[r2SCAN+rVV10] methylated a-SiO₂ representing SiOCH, with surface densities of 2.8 nm⁻² for Si-CH₃ and 1.4 nm⁻² for OH, benzenethiol adsorbed, 1.45 nm² cell (remark: one patch of a glass that a learned potential made; the slab may have a lower form): Δμz of the cell on adsorption, with z along the outward normal and positive meaning positive end outward = -0.06 e Å, zero-point vibrational energy correction to E_ads = 0.03 eV, entropy of adsorption in the harmonic approximation at 250 °C and 1 bar = -170 J/(mol K)
[r2SCAN on r2SCAN+rVV10 geometries] bare NiSi(010), in the setting Pnma, whose b is the shortest axis, surface Ni atom (bonded to 4 Si, and to 2 C of the adsorbate; 0.3 Å above the adsorbate-free surface's top heavy atom) beside intact adsorbed thiophene, coverage 0.89 per nm² (remark: the thin slab distorts; the surface is metastable, as it has a lower form): ground-state partial charge on Ni from Bader analysis = -0.28 e, atoms-in-molecules (AIM) charge on Ni with the core vacancy present and its charge counted = 0.03 e
[CCSD(T) with measured sublimation enthalpies] Ru(PF₃)₅(g) + 15 CH₃CH₂OH(g) → Ru(s) + 15 CH₃CHO(g) + 5 PH₃(g) + 15 HF(g): ΔH_298K for the reaction = 20.20 eV
[r2SCAN-D4/SMD//B3LYP-D4 with no outer waters] octahedral-to-trigonal-bipyramidal conversion of singlet [HfF(OH)₄(H₂O)]⁻ into singlet [HfF(OH)₄]⁻ in water, balanced by liquid water (remark: not checked against measurements): standard free energy change ΔG° at 25 °C = 8.6 kJ/mol
[B3LYP-D4/C-PCM] third intermediate in the aqueous cleavage of the Si-N bond of Si(NHSiH3)F2-NHSiH3 (a cluster model of silicon nitride) by HF2⁻, 3 further explicit waters, etchant at 1 mol/L, associative path; at this point: adduct: interatomic distance r(Si-N) for the bond to the departing group = 1.798 Å
[r2SCAN + Landauer transport] C-decorated Σ5 (210)[001] symmetric tilt GB in face-centred cubic Rh, interstitial, 1.24 solute atoms per nm² (remark: this method missed its lab check on pure metals' clean boundaries; may not be converged): change in specific resistance relative to the clean grain boundary = 0.022 fΩ m², specific resistance = 0.331 fΩ m², electron reflection coefficient R (mean) = 43.8 %, area-normalized Landauer conductance = 1.323 ×10¹⁵ S/m²
[PBEsol] beta-Si3N4 (space group P63/m), O on N's site, 2c (on the threefold axis) N site, charge -1 (remark: its small supercell probably lowers the symmetry): on-site IFC of O (softest axis) = 6.4 eV/Å², intermediate principal value of the onsite force-constant tensor Φii of the oxygen atom = 15.3 eV/Å², on-site force constant of O along the stiffest direction = 45.5 eV/Å²
[RPBE on r2SCAN geometries] Al₂Cu (space group I4/mcm), manganese incorporated on the copper sublattice: local magnetic moment on Mn = 2.21 μ_B
[ωB97M-V/SMD//B3LYP-D4] aqueous Ti(OH)₃-OTi(OH)₃ + OH⁻ reaction (Ti–O cleavage, TiO₂ cluster model), 3 further explicit waters, etchant at 1 mol/L, hydrolysis (remark: this method missed its lab check; the metal has fewer neighbors than in many solids, so may react far more easily than its film; the metal may hold too few waters; ωB97M-V's barriers on metals are below measured ones; forms with a further bridge, which can be much lower, were left out): ΔE‡_elec(gas) contribution to ΔG‡ (25 °C) = 36.5 kJ/mol, continuum solvation correction ΔΔG_solv to the free-energy barrier at 25 °C = 2.1 kJ/mol, ΔZPE‡ at 25 °C = -4.9 kJ/mol, finite-temperature enthalpy correction to the Gibbs free energy barrier (without ZPVE) at 25 °C = -2.1 kJ/mol, -TΔS term in the Gibbs free energy barrier at 25 °C = 4.6 kJ/mol
[RPBE on rescaled rev-vdW-DF2 geometries] As in place of one Co atom 0.1 Å below the Co/Si-terminated CoSi(100) surface (remark: the same calculation in rev-vdW-DF2 missed its lab check on pure metals; the clean slab may be magnetic; metastable, as the impurity lies lower away from the site): substitution energy of As for Co (As referenced to gas-phase AsH₃ minus 3/2 H₂, Co to ferromagnetic bulk Co) = 0.05 eV
[ωB97M-V//ωB97X-D3(BJ)] the gas-phase dissociative ionization e⁻ + n-Si4H10 → SiH3SiH2SiH2SiH2 + H⁺ + 2 e⁻, parent molecule: tetrasilane (remark: not checked against measurements): 0 K thermochemical threshold energy = 17.22 eV
[r2SCAN on HSE06 geometries] ZnGaInO₄ (space group P2/m), lithium–fluorine complex (Li_Zn–F_O), Ga and Zn ordered in rows, charge +2, spin 1, on the O site with 3 In and 1 Zn at a mean 2.12 Å, about C1 symmetry, nucleus: Zn with 4 O at 1.93 to 1.99 Å, 2.55 Å from the atom with the most spin (remark: the isotropic part lacks core polarization): isotropic hyperfine coupling constant of ⁶⁷Zn = -9.85 MHz, Zn-67 anisotropic HFCC A_dip (A∥ = A_iso + 2A_dip) = 1.71 MHz
[r2SCAN+rVV10] Mo/W(211) (single adatom) (remark: this method missed its lab check on barriers; the program warned about an electronic state; the slab's magnetism may be an artefact): hopping barrier along the easiest diffusion direction = 0.781 eV, Ea for hopping along the second-fastest diffusion direction = 2.769 eV, energy barrier for the exchange mechanism with a surface atom = 1.973 eV
[ωB97M-V//ωB97X-D3(BJ)] gaseous Ge(CH2SiMe3)Cl3, name: trichloro(trimethylsilylmethyl)germane: Cl 3p contribution to the orbital occupied by the extra electron at the optimized anion geometry = 41 %, Ge 4s contribution to the orbital occupied by the extra electron at the optimized anion geometry = 26 %, Ge 4p contribution to the orbital occupied by the extra electron at the optimized anion geometry = 22 %, C 2p contribution to the orbital occupied by the extra electron at the optimized anion geometry = 5 %, √⟨r²⟩ of the excess-electron orbital at the anion's equilibrium structure = 2.2 Å
[transition-state theory on optB88-vdW//r2SCAN+rVV10] clean Mo(110), reaction C6H6N* + H2 → aniline + H* at a full inhibitor layer of aniline (bound by aniline → C6H6N* + ½ H2; 2.6 per nm²), 1.54 nm² cell, gas at 10 Pa (remark: r2SCAN+rVV10 missed its lab check on layers' densities and losses; a higher saddle may lie on the way; the loss may only thin the layer): log10 of the net rate per site in s⁻¹ at 150 °C, for this reaction in the absence of competing ones = -17.5, log10 of the net rate per site in s⁻¹ at 250 °C, for this reaction in the absence of competing ones = -12.5, log10 of the net rate per site in s⁻¹ at 350 °C, for this reaction in the absence of competing ones = -9.1, log10 of the net rate per site in s⁻¹ at 450 °C, for this reaction in the absence of competing ones = -6.8
[PBEsol] Mg at the Al Σ11 (113) symmetric tilt GB with [11̄0] tilt axis (fcc), one solute atom per 0.93 nm² (remark: the same calculation in r2SCAN missed its lab check): E_seg at the most favorable segregation site, relative to a substitutional site in bulk Al (negative if bound) = -0.12 eV
[B2GP-PLYP-D3(BJ)//ωB97X-D3(BJ)] electron-impact cracking of HfHCl₂ gas to HfHCl⁺ + Cl + 2e⁻ (remark: not checked against measurements): 0 K thermochemical threshold energy = 12.57 eV
[PBEsol on r2SCAN+rVV10 geometries] anatase TiO2 with 1 Ga for Ti and 1 Sb for Ti in 8 formula units, lowest arrangement found, stress-free, space group P-42m, the ideal anatase cell's axes a ≤ b (remark: this method missed its lab check): optical relative permittivity parallel to a = 6.11, high-frequency dielectric constant along b = 6.11, clamped-ion dielectric constant in the c direction = 5.68
[scalar-relativistic r2SCAN] an isolated pair of neutral Sn and Hf atoms, lowest electronic state found, head-on collision, by centre-of-mass energy (remark: not checked against measurements; lacks spin-orbit coupling, which matters here): turning-point distance for a collision energy of 1 eV = 2.064 Å, turning-point distance for a collision energy of 3 eV = 1.966 Å, turning-point distance for a collision energy of 10 eV = 1.771 Å, turning-point distance for a collision energy of 30 eV = 1.528 Å, turning-point distance for a collision energy of 100 eV = 1.237 Å
[rev-vdW-DF2//r2SCAN+rVV10] Sn(NMe2)4 adsorbed on hydroxylated anatase TiO2(001), with 4.7 terminal OH per nm², coverage 0.78 per nm², intact (remark: not checked against measurements; the real surface's reconstruction is left out): adsorption energy, defined as E(adsorbate/surface) − E(surface) − E(free adsorbate) = -1.19 eV
[r2SCAN] Er-doped polar orthorhombic ZrO₂ (Pca2₁) with Er on 6.25% of cation sites and charge-compensating vacancies on 1.56% of O sites, (111) film at +2% biaxial strain, one quasi-random Zr30Er2O63 cell (remark: not checked against measurements): direction-averaged clamped-strain static permittivity = 30.4, static dielectric constant perpendicular to the film plane at constant strain = 29.3, tr(ε∞)/3 = 4.94, static k value along the long a-axis at fixed strain = 22.6, ε22^S (static) = 31.6, static relative permittivity εr along the polar c-axis at constant strain = 36.9
[ωB97X-D3(BJ)] gaseous NHCl⁻, singlet, anion of: chlorohydridonitrogen: zero point energy (ZPE) = 0.323 eV
[r2SCAN on r2SCAN+rVV10 geometries] a free-standing (110) film of 4 cation layers cut from rutile (P42/mnm) SnO2, 2×1 cell, with 1 NH3 taken up on each face per 43 Å² cell (remark: not checked against measurements; sensitive to the arrangement of H): vacuum-level difference ΔE_vac between the two sides (absolute value) = 0.00 eV
[a collision-limit estimate on CCSD(T)//PBE0-D3(BJ)] the gas-phase reaction SiCl(NMe2)3 → SiCl(NMe2)2 + NMe2 (remark: not checked against measurements): log₁₀ of the upper-bound high-pressure-limit rate coefficient in s⁻¹ at 200 °C = -25.6, log₁₀ of the upper-bound high-pressure-limit rate coefficient in s⁻¹ at 300 °C = -17.6, log₁₀ of the upper-bound high-pressure-limit rate coefficient in s⁻¹ at 400 °C = -12.0